C2H6 on GaN(0001) with the top Ga atoms 75% OH- and 25% H2O-covered, coverage 0.95 per nm², intact; ωB97M-V//r2SCAN+rVV10 (remark: not checked against measurements; the slab has an unscreened polarization field; the surface is metastable, as it has a lower form); adsorption energy (negative if bound) -0.23 eV
CH3OH adsorbed on the (0001) surface of ruthenium precovered with 2.9 tmm per nm², 1.02 nm² cell, tmm: trimethylenemethane; rev-vdW-DF2 (remark: this method missed its lab check on clean surfaces); adsorption energy E_ads (negative = bound) -0.26 eV
Al(C2H5)2(dmap) adsorbed on Al-terminated Ni2Al3(10-11), dmap: 1-dimethylamino-2-propoxide; optB88-vdW//rev-vdW-DF2 (remark: the same calculation in rev-vdW-DF2 missed its lab check); adsorption energy E_ads (negative = bound) -2.06 eV; formation energy relative to Al(s), CH4(g), H2O(g), NH3(g) and H2(g) 3.40 eV
Si2H6 on Si-terminated Mo3Si(110) with 8.9 preadsorbed Si atoms per nm², 1.35 nm² cell; optB88-vdW//rev-vdW-DF2 (remark: the same calculation in rev-vdW-DF2 missed its lab check on clean surfaces); adsorption energy E_ads (negative = bound) -0.56 eV
CH3 adsorbed on Si-terminated C54-TiSi2(111) precovered with 8.8 Si per nm², 1.36 nm² cell; optB88-vdW//rev-vdW-DF2 (remark: the same calculation in rev-vdW-DF2 missed its lab check on clean surfaces); adsorption energy E_ads (negative = bound) -2.50 eV; E_ads − E_ads(clean surface), positive if weaker -0.39 eV
(MeCp)PtMe3 on the bare (111) face of Ni, coverage 1.20 per nm², intact; rev-vdW-DF2 (remark: the same calculation in r2SCAN+rVV10 missed its lab check; partly dissociated, with a bond stretched by over 18%); adsorption energy (negative if bound) -1.78 eV
Si(100)-(2×1) with one NH2 and one H on each dimer (NH2 all on the same side of the row) and adsorbed Mo(CO)6, coverage 0.85 per nm², intact; rev-vdW-DF2//r2SCAN+rVV10 (remark: not checked against measurements); adsorption energy (negative if bound) -0.41 eV
B2H6 on anatase TiO2(101) after fluorination to 5.2 terminal and 5.2 bridging F per nm², coverage 0.86 per nm², intact; ωB97M-V//r2SCAN+rVV10 (remark: not checked against measurements); adsorption energy (negative if bound) -0.24 eV
Ir(C2H4)2(acac) adsorbed on the (211) facet of iridium precovered with 6.6 CH3 per square nanometre, 1.82 nm² cell, acac: acetylacetonate; r2SCAN+rVV10//rev-vdW-DF2 (remark: the same calculation in rev-vdW-DF2 missed its lab check on clean surfaces); adsorption energy E_ads (negative = bound) -0.89 eV
one more I atom on RhAl(110) with Al/Rh termination and 4.9 I per nm² already adsorbed, 1.01 nm² cell; RPBE//rev-vdW-DF2 (remark: the same calculation in rev-vdW-DF2 missed its lab check on clean surfaces); adsorption energy E_ads (negative = bound) -1.41 eV; E_ads − E_ads(clean surface), positive if weaker 1.13 eV
I* on Rh(111) with 11.9 pre-adsorbed F* per nm², 1.01 nm² cell; rev-vdW-DF2 (remark: this method missed its lab check on clean surfaces); adsorption energy E_ads (negative = bound) -2.41 eV; E_ads − E_ads(clean surface), positive if weaker 0.98 eV
MeOH adsorbed on diamond(111), with one H on each top C atom, coverage 1.14 per nm², intact; RPBE-D3//r2SCAN+rVV10 (remark: not checked against measurements); adsorption energy (negative if bound) -0.18 eV
OH adsorbed on β-Si3N4(0001) with 6.0 Cl and 6.0 NH per nm², coverage 0.67 per nm², intact; rev-vdW-DF2//r2SCAN+rVV10 (remark: not checked against measurements; at best metastable, as a reacted form is lower in r2SCAN+rVV10); adsorption energy (negative if bound) -0.51 eV
N2O adsorbed on a bare In0.5Ga0.5As(110) slab, coverage 0.69 per nm², intact; RPBE-D3//r2SCAN+rVV10 (remark: the same calculation in r2SCAN+rVV10 missed its lab check; the alloy is an ordered stand-in); adsorption energy (negative if bound) -0.19 eV
SiHCl3 on Ni/Si-terminated NiSi(111) with 8.6 preadsorbed CO per nm², 1.16 nm² cell; RPBE//rev-vdW-DF2 (remark: the same calculation in rev-vdW-DF2 missed its lab check on clean surfaces; the surface itself rearranges); adsorption energy E_ads (negative = bound) 0.36 eV; E_ads − E_ads(clean surface), positive if weaker 0.15 eV
H2 adsorbed on Al-terminated RuAl(100) precovered with 3.7 N(CH3)2 per nm², 1.07 nm² cell; optB88-vdW//rev-vdW-DF2 (remark: the same calculation in rev-vdW-DF2 missed its lab check on clean surfaces; the layer rearranges into a lower form than its reference); adsorption energy E_ads (negative = bound) -0.08 eV; E_ads − E_ads(clean surface), positive if weaker -0.02 eV